crystal, system, theory, remark, result
amorphous-phase Ga2O3, "Ga atom (bonded to 5 O; 2.67 Å from the defect) at interstitial H (charge -1; as a hydroxyl; nearest metals Ga at 2.4 Å, Ga at 2.6 Å, Ga at 2.6 Å, Ga at 2.7 Å and Ga at 2.8 Å)", HSE06 on r2SCAN geometries, such values missed their lab check; a learned potential made the glass; metals trap two of the electrons; includes a lasting rearrangement of the glass, quadrupole coupling C_Q of ⁷¹Ga -25.5 MHz
amorphous Ga-Zn-O with Ga:Zn = 5:1, "Ga atom (bonded to 5 O; 3.66 Å from the defect) at an O vacancy holding two H (charge +2; as one H on metal and a hydroxyl; the missing O was bonded to 3 Ga; nearest metals Ga at 1.8 Å, Ga at 2.0 Å, Ga at 2.2 Å, Ga at 3.1 Å and Zn at 3.6 Å)", HSE06 on r2SCAN geometries, such values missed their lab check; a learned potential made the glass, quadrupole coupling C_Q of ⁷¹Ga -19.3 MHz
amorphous In-Ga-O with In:Ga = 1:5, "Ga atom (bonded to 5 O; 3.62 Å from the defect) at an O vacancy (charge +2; the missing O was bonded to 3 Ga; nearest metals Ga at 1.6 Å, Ga at 2.0 Å, Ga at 2.1 Å, In at 2.9 Å and Ga at 3.6 Å)", DFT (r2SCAN), such values missed their lab check; a learned potential made the glass, quadrupole coupling C_Q of ⁷¹Ga -18.4 MHz; field-gradient asymmetry η 0.70
amorphous Ga-Zn-O with Ga:Zn = 1:1, "Ga atom (bonded to 4 O; 3.84 Å from the defect) at an O vacancy holding one H (charge +1; as H on metal; the missing O was bonded to 2 Ga and 1 Zn; nearest metals Ga at 1.8 Å, Zn at 2.0 Å, Ga at 3.1 Å, Ga at 3.5 Å and Zn at 3.6 Å)", LAK on r2SCAN geometries, such values missed their lab check; a learned potential made the glass, quadrupole coupling C_Q of ⁷¹Ga 17.4 MHz
amorphous Ga-Zn-O with Ga:Zn = 1:2, "Ga atom (bonded to 4 O; 3.51 Å from the defect) at interstitial H (charge -1; as a hydroxyl; nearest metals Zn at 2.4 Å, Zn at 2.4 Å, Zn at 2.4 Å, Zn at 2.7 Å and Ga at 2.9 Å)", HSE06 on r2SCAN geometries, "such values missed their lab check; a learned potential made the glass; it may ionize in a larger cell; metals trap two of the electrons, and in HSE06 such forms are almost never as stable as charge +1; includes a lasting rearrangement of the glass", quadrupole coupling C_Q of ⁷¹Ga 16.3 MHz
a-In–Ga–Zn–O with cation ratio In:Ga:Zn = 2:3:1, "Ga atom (neighbours O at 1.85, 1.87, 2.15 and 2.16 Å; H at 1.58 Å; nearest metal In at 3.29 Å; 1.58 Å from the defect) at an O vacancy holding two H (charge +2; as one H on metal and a hydroxyl; the missing O was bonded to 2 In and 2 Ga; nearest metals Ga at 1.9 Å, Ga at 2.4 Å, In at 2.5 Å, In at 3.0 Å and In at 3.4 Å)", DFT (r2SCAN), "such values missed their lab check; a learned potential made the glass; the sign means little, as η is near 1", quadrupole coupling C_Q of ⁷¹Ga 27.6 MHz; field-gradient asymmetry η 0.99
amorphous In-Ga oxide (In:Ga = 1:2), "Ga atom (bonded to 4 O at 1.77 to 1.87 Å), defect-free, quenched sample 7", HSE06 on r2SCAN geometries, "such values missed their lab check; a learned potential made the glass; the sign means little, as η is near 1", quadrupole coupling C_Q of ⁷¹Ga -20.4 MHz
a-In–Ga–Zn–O with cation ratio In:Ga:Zn = 1:4:1, "Ga atom (bonded to 4 O; 3.52 Å from the defect) at an O vacancy holding one H (charge +1; as H on metal; the missing O was bonded to 1 In, 1 Ga and 1 Zn; nearest metals Ga at 2.1 Å, Zn at 2.1 Å, In at 2.7 Å, Ga at 2.7 Å and Zn at 3.1 Å)", HSE06 on r2SCAN geometries, such values missed their lab check; a learned potential made the glass, quadrupole coupling C_Q of ⁷¹Ga -18.1 MHz
amorphous Ga-Zn-O with Ga:Zn = 2:1, "Ga atom (bonded to 4 O; 3.75 Å from the defect) at an O vacancy (charge +2; the missing O was bonded to 2 Ga and 1 Zn; nearest metals Zn at 2.4 Å, Ga at 2.5 Å, Ga at 2.8 Å, Ga at 2.9 Å and Zn at 3.3 Å)", HSE06 on r2SCAN geometries, such values missed their lab check; a learned potential made the glass, quadrupole coupling C_Q of ⁷¹Ga 15.3 MHz
amorphous In-Ga-Zn oxide (In:Ga:Zn = 3:2:1), "Ga atom (bonded to 4 O; 3.96 Å from the defect) at interstitial H (charge -1; as H on metal; nearest metals Zn at 1.6 Å, In at 1.9 Å, In at 2.8 Å, Ga at 3.1 Å and In at 3.4 Å)", DFT (r2SCAN), such values missed their lab check; a learned potential made the glass; usually not the lowest form at this charge; includes a lasting rearrangement of the glass, quadrupole coupling C_Q of ⁷¹Ga 16.4 MHz; field-gradient asymmetry η 0.07
a-In–Ga–Zn–O with cation ratio In:Ga:Zn = 1:2:1, "Ga atom (bonded to 4 O; 3.59 Å from the defect) at an O vacancy holding one H (charge +1; as H on metal; the missing O was bonded to 1 In, 1 Ga and 1 Zn; nearest metals Zn at 2.0 Å, Ga at 2.0 Å, In at 2.9 Å, Ga at 3.1 Å and Ga at 3.2 Å)", LAK on r2SCAN geometries, such values missed their lab check; a learned potential made the glass, quadrupole coupling C_Q of ⁷¹Ga 9.1 MHz